{"formula": "clean TiN(100)", "case": "MoCl5 adsorbed on a full inhibitor layer of benzenethiol (bound by PhSH → C6H5S* + ½ H2; 2.8 per nm²), 1.78 nm² cell", "xc": "r2SCAN+rVV10", "shortest distance from the molecule's Mo to an inhibitor's S [Å]": 2.50, "height of the precursor's Mo above the undisturbed layer's top heavy atom [Å]": -1.8, "net Bader charge of the adsorbed molecule [e]": -1.25}
{"formula": "bare (110) face of tungsten", "case": "MoOCl4 adsorbed on a full inhibitor layer of butanethiol (bound by BuSH → C4H9S* + ½ H2; 6.1 per nm²), less one molecule per cell,, 1.48 nm² cell", "xc": "r2SCAN+rVV10", "remark": "the reference layer relaxed to a lower form", "shortest distance from the molecule's Mo to an inhibitor's S [Å]": 2.47, "shortest distance from the molecule's Cl to the surface's W [Å]": 2.39, "shortest distance from the molecule's O to the surface's W [Å]": 2.02, "height of the precursor's Mo above the undisturbed layer's top heavy atom [Å]": -4.4, "net Bader charge of the adsorbed molecule [e]": -2.08}